Computed values

We ran r²SCAN on SmCu2In (Fm-3m) and found that its partial DOS of Sm 5d states at E_F per eV and Sm atom is 0.61, its partial DOS of Cu 3d states at E_F per eV and Cu atom is 0.087, its partial DOS of In 5s states at E_F per eV and In atom is 0.013 and its partial DOS of In 5p states at E_F per eV and In atom is 0.35.
We ran r²SCAN on NiScSn2 (Cmcm) and found that its partial DOS of Sc 3d states at E_F per eV and Sc atom is 0.83, its partial DOS of Ni 3d states at E_F per eV and Ni atom is 0.35, its partial DOS of Sn 5s states at E_F per eV and Sn atom is 0.017 and its partial DOS of Sn 5p states at E_F per eV and Sn atom is 0.18.